DFT results

HSE06 gives orthorhombic CdHg2Se2Te in Imm2 (on the lattice of MgHg2Se2Te) a calculated band gap of 0.32 eV.

r²SCAN+D3(BJ) predicts that monoclinic Ca4H6BrCl in C2/m has a calculated band gap of 2.09 eV.

HSE06+D3(BJ) predicts that monoclinic InGaSe2Te in Cm (remark: doubtful: the run may have ended in a false, metastable or unconverged electronic or spin state) has a calculated band gap of 0.28 eV.

HSE06 gives orthorhombic Cd2HgSe3 in Cmc2_1 a calculated band gap of 1.01 eV.

vdW-DF gives tetragonal AgBiF4 in I4_1/amd a calculated band gap of 2.85 eV.

HISS gives rhombohedral HfTiNS in R3m a calculated band gap of 0.00 eV.

DD-r²SCANH predicts that GeC in R3m (on the lattice of SiC) has a calculated band gap of 3.12 eV.

HSE06+D3 gives trigonal Se in P3121 (-1.5% biaxial strain in the (10-10) plane) a calculated band gap of 2.14 eV. In the lab, unstrained Se (hexagonal, P3121) shows a band gap of 1.77 eV.